DFT results

| Compound | Space group | System | Method | Lowest optical phonon at the zone centre (negative if imaginary) [cm⁻¹] |
|---|---|---|---|---|
| orthorhombic CH3SiNO | #62 | P = 6 GPa | HSE06+D3(BJ) | 81.98 |
| Ca2Lu3ScO8 | Cm | - | MACE-MPA-0 (machine-learned potential) | 35.79 |